Compound	Symmetry	System	Method	Remark	Result
Zr2CuSi4	Cmcm	(001) surface, 7.3 Å film	DFT (PBEsol)	-	density of states N(E) averaged over approximately EF ± 0.2 eV 0.459 states/eV per atom
In1 N1 Ti3	C2/m	-	HSE06 hybrid DFT	-	density of states N(E) averaged over approximately EF ± 0.2 eV 0.443 states/eV per atom
Sr3Ca4	-	(101) film, about 9 Å thick ({710} on the underlying cubic axes), with Y for the outermost Ca	r2SCAN meta-GGA	-	density of states N(E) averaged over approximately EF ± 0.2 eV 1.625 states/eV per atom
Ag5Al	P-3m1	-	rev-vdW-DF2	-	density of states N(E) averaged over approximately EF ± 0.2 eV 0.268 states/eV per atom
LaHfGe3	P63/mmc	(11-20) surface, 12.8 Å film	r²SCAN+SOC	-	density of states N(E) averaged over approximately EF ± 0.2 eV 0.311 states/eV per atom
L12 Cu₃Zn	-	(111) surface, 6.3-Å-thick slab	r2SCAN meta-GGA	doubtful: the k-mesh, or the interpolation on it, may be too coarse	density of states N(E) averaged over approximately EF ± 0.2 eV 0.368 states/eV per atom
Ag2Cu3	P4/mmm	(100) surface, 6.9 Å film	DFT (PBEsol)	-	density of states N(E) averaged over approximately EF ± 0.2 eV 0.319 states/eV per atom
Fe1 Pd5	-	film, in (010) orientation,, ~11 Å thick, outermost Pd replaced by Cu	r2SCAN meta-GGA	-	density of states N(E) averaged over approximately EF ± 0.2 eV 0.675 states/eV per atom; spin polarisation of the electronic states near the Fermi level -50.98 %; maximum site-projected spin moment 3.516 Bohr magnetons
Co1 Fe4 Ni1 Pt2	P4mm	(110) surface, 7.5-Å-thick slab	DFT (PBEsol)	-	density of states N(E) averaged over approximately EF ± 0.2 eV 0.998 states/eV per atom; spin polarisation of the electronic states near the Fermi level -53.74 %; maximum site-projected spin moment 3.157 Bohr magnetons
C1 Hf6 Sn1	R-3	-	r2SCAN meta-GGA	-	density of states N(E) averaged over approximately EF ± 0.2 eV 0.595 states/eV per atom
Ta6Zn7	R-3m	(10-11) surface, 4.3 Å film	r2SCAN meta-GGA	-	density of states N(E) averaged over approximately EF ± 0.2 eV 0.780 states/eV per atom
TaWN	P31m	(10-10) surface, 9.0 Å film	DFT (PBEsol)	-	density of states N(E) averaged over approximately EF ± 0.2 eV 0.610 states/eV per atom
Fe2Ni	Pnma	(100) surface, 10.0 Å film	BEEF-vdW	-	density of states N(E) averaged over approximately EF ± 0.2 eV 0.916 states/eV per atom; spin polarisation of the electronic states near the Fermi level -67.92 %; maximum site-projected spin moment 2.959 Bohr magnetons
Cu1 Ni4	I4/m	(110) surface, 7.8-Å-thick slab	DFT (PBEsol)	-	density of states N(E) averaged over approximately EF ± 0.2 eV 1.694 states/eV per atom; spin polarisation of the electronic states near the Fermi level -76.97 %; maximum site-projected spin moment 0.674 Bohr magnetons
ordered RuGe₀.₂₅Si₀.₇₅	P4/mmm	(110) surface, 10.4-Å-thick slab	HSE06 hybrid DFT	-	density of states N(E) averaged over approximately EF ± 0.2 eV 0.274 states/eV per atom
Nb1 S6 Sn1 W1	Cm	-	HSE06+D3(BJ)	-	density of states N(E) averaged over approximately EF ± 0.2 eV 0.272 states/eV per atom
Ru1 Sc2 Zn2	I4/mmm	(101) surface, 6.3-Å-thick slab	HSE06 hybrid DFT	-	density of states N(E) averaged over approximately EF ± 0.2 eV 0.535 states/eV per atom
Ge1 Pt1 Zr1	Pnma	(001) surface, 11.5-Å-thick slab	r²SCAN+SOC	-	density of states N(E) averaged over approximately EF ± 0.2 eV 0.452 states/eV per atom
Mo2 Ta5	C2/m	-	TASK	-	density of states N(E) averaged over approximately EF ± 0.2 eV 0.791 states/eV per atom
Ag8 Au2 In1	C2/m	(001) surface, 18.7-Å-thick slab	AM05	-	density of states N(E) averaged over approximately EF ± 0.2 eV 0.268 states/eV per atom
Ti2MoAu	Fm-3m	(110) surface, 8.9 Å film	r2SCAN meta-GGA	-	density of states N(E) averaged over approximately EF ± 0.2 eV 0.832 states/eV per atom
Al2 Ni2 Pt1 Ru1	P4mm	(110) surface, 7.9-Å-thick slab	r²SCAN+rVV10	-	density of states N(E) averaged over approximately EF ± 0.2 eV 0.710 states/eV per atom
Pd3 Ti1	I4/mmm	(100) surface, 3.9-Å-thick slab	DFT-LDA	-	density of states N(E) averaged over approximately EF ± 0.2 eV 1.141 states/eV per atom
PdAgF4	C2/m	(100) surface, 14.3 Å film	DFT (PBEsol)	-	density of states N(E) averaged over approximately EF ± 0.2 eV 0.393 states/eV per atom